1. Pt₂SSe₃ [Cm], ultrathin sheet, 1-layer: r²SCAN+D3(BJ) (remark: doubtful) IP 6.2 eV
2. Y2Sc3N5 [Immm], (010) surface, 9.3 Å film: r2SCAN IP 3.4 eV
3. Bi2Sb2SeTe5 [Pm], sheet, 3 layers: HSE06 (remark: doubtful) IP 5.1 eV
4. 4H-SnS₂, ultrathin sheet, layer count 2: HSE06@PBE IP 7.3 eV [observed: SnS2 (P-3m1): ionisation energy 6.54 eV]
5. Sn₃HfS₈, ultrathin sheet: HSE06@PBE IP 7.4 eV
6. CuCl, film, in (110) orientation,, ca. 9 Å thick, outermost chlorine exchanged for iodine: PBE+D3(BJ) IP 4.6 eV
7. GeSiO₄(100) slab [Pmn2₁], film 5.6 angstroms in thickness: LDA IP 8.4 eV
8. In2TeS, sheet: LDA (remark: doubtful) IP 6.1 eV
9. Nb₂AsP(010) slab [Imm2], film 3.4 angstroms in thickness: PBEsol IP 4.9 eV
10. YLaO₃(112̄0) slab [P3m1], film 5.7 angstroms in thickness: HSE06@PBE IP 5.0 eV
11. MgZnSSe [P3m1], (11-20) surface, 8.1 Å film: revPBE+D3(BJ) IP 6.1 eV
12. stishovite (SiO₂), (100) facet, film 10.5 angstroms in thickness: HSEsol IP 10.0 eV [observed: SiO2 (amorphous): ionisation energy 9.4 eV]